First-principles data

| Formula | Case | Method | Remark | Result |
|---|---|---|---|---|
| gaseous RuF2(CO)4 | name: tetracarbonyldifluororuthenium | ωB97M-V//ωB97X-D3(BJ) | - | ground state multiplicity M 1 |
| gaseous MoCl2I | name: dichloroiodomolybdenum | ωB97M-V//ωB97X-D3(BJ) | - | ground state multiplicity M 4 |
| gaseous CoMe(CO)⁺ | cation of: carbonyl(methyl)cobalt | ωB97M-V//ωB97X-D3(BJ) | - | ground state multiplicity M 4 |
| gaseous Rh(CNMe)⁻ | anion of: (methyl isocyanide)rhodium | ωB97M-V//ωB97X-D3(BJ) | - | ground state multiplicity M 1 |
| gaseous Ta(OEt)2⁺ | cation of: diethoxotantalum | ωB97M-V//ωB97X-D3(BJ) | a ground state's spin is unsure; spin-contaminated | ground state multiplicity M 1 |
| gaseous PtCl2(CO) | name: carbonyldichloroplatinum | ωB97M-V//ωB97X-D3(BJ) | - | ground state multiplicity M 1 |
| gaseous Al(NH2)2⁺ | cation of: diamidoaluminium | ωB97M-V//ωB97X-D3(BJ) | - | ground state multiplicity M 1 |
| gaseous Ni(OMe)2⁺ | cation of: dimethoxonickel | ωB97M-V//ωB97X-D3(BJ) | a ground state's spin is unsure | ground state multiplicity M 4 |
| gaseous Ge(acnac)2 | acnac: 4-methylamino-3-penten-2-onato | ωB97M-V//PBE0-D3(BJ) | - | electronic ground-state spin multiplicity 1 |
| gaseous TiCl3 | - | ωB97M-V//ωB97X-D3(BJ) | - | multiplicity of the most stable spin state 2 |
| gaseous Mo(CH3N(CH3)NH)Cl3 | - | ωB97M-V//ωB97X-D3(BJ) | - | multiplicity of the most stable spin state 3 |
| gaseous SiCl2(SH)⁺ | cation of: dichloro(sulfanyl)silicon | ωB97M-V//ωB97X-D3(BJ) | - | ground state multiplicity M 1 |
| gaseous W(C2H4)(CO)5⁻ | anion of: pentacarbonyl(ethylene)tungsten | ωB97M-V//ωB97X-D3(BJ) | the ion is at best metastable | ground state multiplicity M 2 |
| gaseous NHSiMe3⁺ | rearranged, cation of: trimethylsilylaminyl radical | ωB97M-V//ωB97X-D3(BJ) | - | ground state multiplicity M 1 |
| gaseous Ta(SH)4⁻ | anion of: tetrakis(sulfanyl)tantalum | ωB97M-V//ωB97X-D3(BJ) | a ground state's spin is unsure; spin-contaminated | ground state multiplicity M 1 |
| gaseous MoCp2Br2⁻ | in loosely held pieces, anion of: dibromobis(cyclopentadienyl)molybdenum | ωB97M-V//ωB97X-D3(BJ) | - | ground state multiplicity M 2 |
| gaseous Zr(NMe2)(OH)⁻ | anion of: (dimethylamido)(hydroxo)zirconium | ωB97M-V//ωB97X-D3(BJ) | - | ground state multiplicity M 2 |
| gaseous MnI3⁻ | anion of: manganese triiodide | ωB97M-V//ωB97X-D3(BJ) | - | ground state multiplicity M 6 |
| gaseous Ir(CO)(PH3)⁺ | cation of: carbonyl(phosphine)iridium | ωB97M-V//ωB97X-D3(BJ) | - | ground state multiplicity M 1 |
| gaseous InMeCl⁻ | anion of: chloro(methyl)indium | ωB97M-V//ωB97X-D3(BJ) | - | ground state multiplicity M 1 |
| gaseous CoOBr2⁻ | anion of: dibromooxocobalt | ωB97M-V//ωB97X-D3(BJ) | - | ground state multiplicity M 5 |
| gaseous Ga(SiH3)2⁻ | anion of: bis(silyl)gallium | ωB97M-V//ωB97X-D3(BJ) | - | ground state multiplicity M 1 |
| gaseous YCl | name: yttrium monochloride | ωB97M-V//ωB97X-D3(BJ) | - | ground state multiplicity M 1 |
| gaseous HfFCl2⁻ | anion of: dichlorofluorohafnium | ωB97M-V//ωB97X-D3(BJ) | - | ground state multiplicity M 1 |
| gaseous CoBr(CO)⁻ | anion of: bromo(carbonyl)cobalt | ωB97M-V//ωB97X-D3(BJ) | spin-contaminated | ground state multiplicity M 2 |
| gaseous MoO(SiH2Cl)Cl2 | - | ωB97M-V//ωB97X-D3(BJ) | - | multiplicity of the most stable spin state 2 |
| gaseous Cu(iPr-amd) | iPr-amd: N,N'-diisopropylacetamidinato | ωB97M-V//PBE0-D3(BJ) | - | electronic ground-state spin multiplicity 1 |
| gaseous Mo(OEt)5 | - | ωB97M-V//PBE0-D3(BJ) | - | electronic ground-state spin multiplicity 2 |
| gaseous GeClI2⁺ | cation of: chlorodiiodogermyl radical | ωB97M-V//ωB97X-D3(BJ) | - | ground state multiplicity M 1 |
| gaseous InH(OtBu)⁺ | cation of: (tert-butoxo)hydridoindium | ωB97M-V//ωB97X-D3(BJ) | - | ground state multiplicity M 1 |
| gaseous WF3(OH)⁻ | anion of: trifluoro(hydroxo)tungsten | ωB97M-V//ωB97X-D3(BJ) | - | ground state multiplicity M 2 |
| gaseous ReOCl2 | name: dichlorooxorhenium | ωB97M-V//ωB97X-D3(BJ) | - | ground state multiplicity M 2 |